First-principles data

formula	system	theory	remark	core-level Cu 2p3/2 binding energy (from the Fermi level, calibrated to one measured line) [eV]	core-level Cu 2p3/2 binding-energy shift (relative to the substrate's own line) [eV]
pristine copper (111) substrate	surface Cu atom (bonded to 9 Cu, and to O of the adsorbate; level with the adsorbate-free surface's top heavy atom; one of 5 alike) beside reacted H2O2 (split into 2 × OH (on Cu)), coverage 1.14 per nm²	PBEsol ΔSCF on r2SCAN+rVV10 geometries	other products may be lower	932.42	-0.39